DFT results

Compound; Symmetry; Case; Method; Remark; Result
BaFeCoP2; #119; -; HSE06; -; formation energy -0.54 eV per atom
CoPt2Pd; #2; -; EAM (force field); -; highest zone-centre vibration of the computed cell 238.5 cm⁻¹
A15 V3Si; #223; +1.6% [111] uniaxial strain; PBEsol; without LO-TO splitting; highest zone-center phonon frequency 363 cm⁻¹
Pt8Sn; I4/mmm; -; PBEsol+SOC; -; density of states within about 0.2 eV of the Fermi level 0.980 states/eV per atom